Calculated properties

| Crystal | Case | Method | Remark | Electron barrier change ΔΦ_n upon polarization switching (away from the electrode minus toward it) [eV] | λ_eff [angstrom] |
|---|---|---|---|---|---|
| a shorted capacitor of polar (Pca21) Hf0.5Zr0.5O2 (001) between Mo(110) electrodes | 8 cation planes thick, ordered alloy, bcc Mo strained to fit the film, abrupt single-domain model, polarization counted from cubic fluorite, with Hf in place of all the outermost cations at its top interface, at the top electrode | r²SCAN+rVV10 | this method missed its lab check; includes any change in the interface's bonding | 0.04 | 0.003 |